BaHInSn (P3m1), Ga-for-In substitution (Ga_In), 16.7% Ga-doped
functional: HSE06
cell length a: 4.735 Å
c-axis length: 5.420 Å
mean separation between the doped site and its nearest neighbour (NN): 1.724 Å
change in cell volume per atom: -1.633 %

O₈W₃ (P2/c), Ta-for-W substitution (Ta_W) (site 1 of 2), 8.33% Ta-doped
functional: r2SCAN
cell length a: 5.006 Å
unit-cell edge length b: 5.771 Å
c-axis length: 10.46 Å
mean distance between the dopant and its 6 nearest neighbours: 1.995 Å
change in cell volume per atom: 0.110 %